First-principles data

a-La2O3/a-HfO2 interface with a nearby oxygen vacancy, a-La2O3 side, 4.9 Å from interface 1, site with 4 La nearest neighbors / DFT-HSE06 (remark: one site in one model; this method missed its lab check) / isotropic hyperfine coupling constant A_iso of the 139La nucleus with the most spin density, charge state +1: 371.0 MHz